rev-vdW-DF2 run on gaseous Os3(CO)12, from the crystal with space group P21/c, 4 formula units per primitive cell finished: dipole moment μ = 0.03 D, lowest harmonic vibrational wavenumber = 26 cm-1, mean r(Os–C) = 1.939 Å, mean Os-Os bond length = 2.899 Å
PBE0-D3(BJ) on r2SCAN+rVV10 geometries run on amorphous AlN network, reaction Al-N + H2 → Al-H + H-N of one molecule with one Al-N bond, reaction at one typical 1.97 Å bond, where the attacked Al has 4 N ligands and the departing N binds 4 Al at 89°, 107° and 112° to that bond (remark: barely checked against measurements; a learned potential made the glass; other bonds change too; probably about 0.2 eV too low, to judge by coupled cluster on molecules; the search is unsure in glasses with a metal; leaves out any barrier to the bond's final parting) finished: E(TS) − E(free molecule) − E(empty glass) = 2.27 eV, ΔE‡ relative to the molecule's lowest minimum beside the bond = 1.20 eV
RPBE run on fcc Pt, niobium substitutional (remark: the same calculation in PBEsol missed its lab check) finished: isotropic elastic dipole (positive for lattice expansion) = 1.9 eV
r2SCAN meta-GGA run on TiSi2 (Cmcm), free-standing 0.55 nm diameter [100] nanowire, 6 atoms per repeat, as Ti2Si4 (remark: magnetic here, unlike the bulk, perhaps spuriously) finished: mean relative bond-length change Δd/d0 on relaxing the ideal bulk-truncated structure = -4.4 %, maximum wire width measured from nucleus to nucleus = 3.8 Å
BEEF-vdW on rev-vdW-DF2 geometries run on clean TiN(100), ordered monolayer of the phosphonic acid C12H27O3P (R-PO(OH)2 → RPO3H* + ½ H2, R = dodecyl), 4.48 molecules/nm², 2 per cell (remark: this kind of calculation missed its lab check; such changes were mostly too negative) finished: work function change upon coating = 0.53 eV
PBE0-D3(BJ) run on gas-phase reaction LaCl2(NiPr2) → LaCl2 + NiPr2 (remark: not checked against measurements) finished: bond dissociation enthalpy (BDE) at 298 K = 360.8 kJ mol⁻¹, reaction entropy ΔSr (298 K, 1 bar) = 183 J/(mol K)
r2SCAN meta-GGA run on amorphous InGaZnO4 (cooled at 3 K/ps), Ga atom (bonded to 4 O; 3.93 Å from the defect) at an O vacancy holding one H (charge +1; as H on metal; the missing O was bonded to 1 In, 1 Ga and 2 Zn; nearest metals Zn at 1.8 Å, In at 2.2 Å, Zn at 2.3 Å, Zn at 3.0 Å and Ga at 3.1 Å) (remark: such values missed their lab check; a learned potential made the glass) finished: C_Q(⁷¹Ga) = -16.4 MHz, ηQ = 0.46
r2SCAN meta-GGA run on H interstitial in amorphous In-Ga-O (In:Ga = 2:1), +1 charge state, OH with O bonded to In×3 (2.11/2.25/2.31 Å), d(H···O) = 1.87 Å to the next O (remark: a learned potential made the glass; this method's wavenumbers just missed their lab check) finished: harmonic O-H stretching frequency = 3268 cm-1, oxygen–hydrogen bond length = 0.989 Å, QTAIM charge of H = 0.60 e
r2SCAN with semicore states run on amorphous In-Ga oxide (In:Ga = 1:1), Ga atom (bonded to 4 O at 1.83 to 1.88 Å), defect-free, quenched sample 2 (remark: such values missed their lab check; a learned potential made the glass) finished: C_Q(⁷¹Ga) = 15.3 MHz
DFT (PBEsol) run on LaSi2 (I41/amd), interstitial La (remark: the same calculation in r2SCAN missed its lab check on diffusion in compounds; its lowest form is La on Si's site plus Si interstitial; a lower path may exist) finished: in-plane migration energy Em (⊥ c) = 0.88 eV, Q⊥c (formation plus migration), stoichiometric crystal at 300 °C = 7.87 eV, basal-plane migration barrier relative to the lowest metastable state on the path = 0.35 eV, Em along c = 1.10 eV, Q∥c (formation plus migration), stoichiometric crystal at 300 °C = 8.09 eV, activation energy for c-axis migration, measured from the lowest-lying metastable configuration on the path = 0.82 eV
harmonic transition-state theory on r2SCAN+rVV10//rev-vdW-DF2 run on Langmuir–Hinshelwood reaction of Ta(NH₂)I₄* with H* yielding Ta(NH₂)I₃* and HI* on N-terminated epsilon-TaN(101̄1) (remark: the same calculation in rev-vdW-DF2 missed its lab check on barriers; close to its periodic image, so may depend on the cell's size; the barrier may be far too high, as the path may not begin at the reactant's lowest pose; no saddle, and the path may rise further) finished: log10 of the forward rate constant in site⁻¹ s⁻¹ at 200 °C and unit coverages = -24.1, log10 of the forward rate constant in site⁻¹ s⁻¹ at 300 °C and unit coverages = -17.6, log10 of the forward rate constant in site⁻¹ s⁻¹ at 400 °C and unit coverages = -13.0, 300 °C reverse rate constant per site at unit coverages, log10(k/s⁻¹) = -6.7
r2SCAN-D4//PBE0-D3(BJ) run on gas-phase reaction ZnCl(NEtMe) → ZnCl(NHMe) + C2H4 (remark: not checked against measurements) finished: heat of reaction at 298 K (ΔH, negative if exothermic) = 90.6 kJ mol⁻¹
RPBE//rev-vdW-DF2 run on dissociation of adsorbed CNH into CN* and H* on Al-terminated Al₃Ta(110) (remark: not checked against measurements) finished: reaction energy for separately adsorbed reactants and products = 0.01 eV
scalar-relativistic PBE0 run on free pair of neutral zinc and strontium atoms, lowest electronic state found, relative to the separated-atom limit (remark: not checked against measurements) finished: potential energy of interaction with the atoms 2 Å apart = 4.746 eV, potential energy of interaction with the atoms 2.2 Å apart = 2.869 eV, potential energy of interaction with the atoms 2.4 Å apart = 1.804 eV, potential energy of interaction with the atoms 2.6 Å apart = 1.096 eV, potential energy of interaction with the atoms 2.8 Å apart = 0.561 eV, potential energy of interaction with the atoms 3 Å apart = 0.245 eV
LAK with a full core hole on r2SCAN geometries run on amorphous indium gallium zinc oxide with an atomic ratio of In:Ga:Zn = 5:1:6, O atom (neighbours Zn at 1.93 Å (which has 4 O), Zn at 1.96 Å (4 O), In at 2.09 Å (6 O)), non-defective cell, melt-quench realization 3, spectrum broadened by 1 eV, photon energies calibrated using the experimental ZnO peak (remark: such values missed their lab check; a learned potential made the glass) finished: photon energy at which the O K-edge absorption cross section first reaches 0.25 Mb = 531.35 eV, spectral centroid Ec of the oxygen K-edge absorption in the range 528 to 548 eV = 538.48 eV, O K-edge NEXAFS peak position (1st of 4) = 533.5 eV, O K-edge absorption peak energy (2nd of 4 peaks) = 537.2 eV, O K-edge absorption peak energy (3rd of 4 peaks) = 540.8 eV, 4th peak energy in O K-XANES (of 4 peaks) = 546.5 eV
ωB97M-V//PBE0-D3(BJ) run on gas-phase reaction Al(MeCp)(CH3)2 → Al(CH3)2 + MeCp (remark: not checked against measurements) finished: ΔH_rxn at 298 K = 339.0 kJ mol⁻¹
HSE06 hybrid DFT run on vanadium-substituted S site in free-standing monolayer 2H-MoS₂ (remark: such sites, shapes and spins missed their lab check) finished: dNN(V–S), q = +1 = 2.50 Å, Bader charge of the V atom in charge state +1 = 1.07 e, dNN(V–Mo), q = 0 = 2.62 Å, Bader charge of the V atom in charge state 0 = 1.02 e, dNN(V–Mo), q = -1 = 2.65 Å, Bader charge of the V atom in charge state -1 = 0.91 e
optB88-vdW//rev-vdW-DF2 run on CHNH₂(ads) → CHNH(ads) + H(ads) on IrAl(110) with mixed Al/Ir termination (remark: not checked against measurements) finished: reaction energy for separately adsorbed reactants and products = -0.18 eV
PBEsol on rescaled r2SCAN geometries run on Cu (Fm3̄m), suspended (110)-oriented film, 0.76 nm in thickness,, [001] transport, 6 ML slab, 300 K (remark: not checked against measurements) finished: ballistic electrical conductance per unit width with a rigid -0.2 eV shift of the Fermi level = 9.76 G₀/nm, ballistic electrical conductance per unit width with a rigid -0.1 eV shift of the Fermi level = 9.97 G₀/nm, ballistic electrical conductance per unit width with a rigid +0.1 eV shift of the Fermi level = 10.3 G₀/nm, ballistic electrical conductance per unit width with a rigid +0.2 eV shift of the Fermi level = 10.0 G₀/nm
ωB97X-D3(BJ) run on intermediate of the gas-phase ligand exchange CoCp(CO)2 + AlH3 → CoH(CO)2 + AlH2Cp, total spin 0, having both the existing and the new bonds finished: distance between the Co and C atoms whose bond is broken in the reaction = 2.22 Å, Co-C Mayer bond order (bond broken by the reaction) = 0.78, distance between the Al and H atoms whose bond is broken in the reaction = 1.73 Å, Al-H Mayer bond order (bond broken by the reaction) = 0.40, Co-H bond distance (bond that forms during the reaction) = 1.56 Å, bond order (Mayer) of the Co–H bond formed on going from reactants to products = 0.52
harmonic transition-state theory on rev-vdW-DF2 run on fragmentation of surface-bound Mo(NH)F₅ into surface-bound MoF₅ and NH on the (001) face of beta-Mo₂N terminated by molybdenum and nitrogen (remark: this method missed its lab check on barriers) finished: log10 of the rate constant of the forward reaction in s⁻¹ at 200 °C = 9.9, log10 of the rate constant of the forward reaction in s⁻¹ at 300 °C = 10.2, log10 of the rate constant of the forward reaction in s⁻¹ at 400 °C = 10.5, 300 °C reverse rate constant per site at unit coverages, log10(k/s⁻¹) = -6.3
r2SCAN+rVV10 run on nonpolar o-phase (Pbcn) Hf₀.₅Zr₀.₅O₂ (101) film with 8 layers of metal ions and vacuum on both sides, Miller indices referred to a 4.9 × 5.7 × 5.2 Å cell, alternating Hf and Zr planes, clean surface (remark: not checked against measurements; it may have no barrier to the lower form; only metastable) finished: average bond length d_avg in cation layer 1 counted from the side where the vacuum level is higher = 2.089 Å, average bond length d_avg in cation layer 2 counted from the side where the vacuum level is higher = 2.109 Å, average bond length d_avg in cation layer 3 counted from the side where the vacuum level is higher = 2.081 Å, average bond length d_avg in cation layer 4 counted from the side where the vacuum level is higher = 2.088 Å, average bond length d_avg in cation layer 5 counted from the side where the vacuum level is higher = 2.086 Å, average bond length d_avg in cation layer 6 counted from the side where the vacuum level is higher = 2.078 Å
DD-RSH-CAM run on 2H-WSe2 (P63/mmc), Cu on W's site (remark: this method missed its lab check on levels) finished: ZPL energy for electron capture by the 0 charge state = 0.98 eV, lattice relaxation energy for electron capture by the 0 charge state = 0.04 eV, emission peak energy for radiative electron capture in charge state 0 = 0.94 eV, free-to-bound emission linewidth at 300 K (electron capture in charge state 0) = 0.11 eV
r2SCAN+rVV10 run on InF₃(011̄2), top In atom (originally bonded to 6 F) carrying 2 hfac (the surface has 2 F fewer), periodic surface cell, 1.17 nm² in area (remark: a state may be metastable; crowded by its periodic images) finished: Bader charge q of the indium atom = 2.23 e, total Bader charge of the ligands = -1.40 e, In atom outward displacement = 0.20 Å, d_min(In–surface) = 2.05 Å, number of surface bonds retained by the In atom = 4
harmonic transition-state theory on rev-vdW-DF2 run on reaction step from Al(CH₃)₃Cl* and Rh(PF₃)₂* to Rh(CH₃)(PF₃)₂* and Al(CH₃)₂Cl* on the Rh(211) facet (remark: this method missed its lab check on barriers; only an estimate, as no saddle converged) finished: 300 °C reverse rate constant per site at unit coverages, log10(k/s⁻¹) = -4.3
rev-vdW-DF2 run on HF/δ-Ni₂Si(100) (Ni-terminated, axes b < a < c) finished: fluorine–hydrogen bond length in the adsorbate = 0.96 Å
RPBE//rev-vdW-DF2 run on O2 adsorbed on Ru(10-15) precovered with 5.9 C2H5 per nm², 1.35 nm² cell (remark: the same calculation in rev-vdW-DF2 missed its lab check on clean surfaces; it may split as it lands; an adsorbed state may be short-lived; the layer has a lower arrangement that the search missed; the search may have missed a lower arrangement of the layer) finished: adsorption energy relative to that on the clean surface (positive = destabilized) = 1.26 eV
r2SCAN meta-GGA run on amorphous Ga-Zn-O with Ga:Zn = 1:2, Ga atom (bonded to 4 O; 3.69 Å from the defect) at an O vacancy holding one H (charge -1; as H on metal; the missing O was bonded to 2 Ga and 1 Zn; nearest metals Ga at 1.6 Å, Ga at 1.7 Å, Zn at 2.1 Å, Zn at 2.6 Å and Zn at 3.5 Å) (remark: not checked against measurements; a learned potential made the glass; metals trap two of the electrons, and in HSE06 such forms are almost never as stable as charge +1; without the cell's charged background, about 0.2 eV higher per unit of positive charge; with the core hole its sign may differ) finished: initial-state Ga 1s core-level shift (CLS) from the mean Ga binding energy in the defect-free film = 0.23 eV, Ga 1s binding energy shift in the initial-state approximation, relative to the same atom without the defect = 0.03 eV
r2SCAN meta-GGA run on B-O₅Ta₂, germanium incorporated on the tantalum sublattice finished: minimum Ge–O interatomic distance in charge state -3 = 1.92 Å, germanium displacement from the lattice site in the -3 charge state = 0.14 Å
ωB97M-V//ωB97X-D3(BJ) run on gaseous GeHI3, name: triiodogermane (remark: not checked against measurements) finished: IP_ad (cation rearranges during geometry optimization) = 9.18 eV, EA (adiabatic) = 2.13 eV
harmonic transition-state theory on rev-vdW-DF2 run on the reaction Ni(acac)2* → Ni(CH3C(O)CC(CH3)O)(acac)* + H* on Al/Ni-terminated NiAl(110) precovered with 2.4 CH3 per nm², 1.64 nm² cell, acac: acetylacetonate (remark: this method missed its lab check on clean surfaces' barriers; may be too fast, as any rise to the separated fragments isn't counted) finished: log10 of the rate constant of the forward reaction in s⁻¹ at 200 °C = -6.8, log10 of the rate constant of the forward reaction in s⁻¹ at 300 °C = -3.6, log10 of the rate constant of the forward reaction in s⁻¹ at 400 °C = -1.4
r2SCAN+rVV10 run on hydroxylated monoclinic HfO2(-111), with 2.3 terminal OH and 2.3 bridging OH per nm², C atom (bonded to H and 2 C; one of 5 alike) of intact adsorbed benzaldehyde, coverage 0.76 per nm² finished: interatomic distance between bonded C and H atoms = 1.08 Å, carbon–carbon bond length = 1.39 Å, height above the topmost non-hydrogen atom of the adsorbate-free surface = 2.8 Å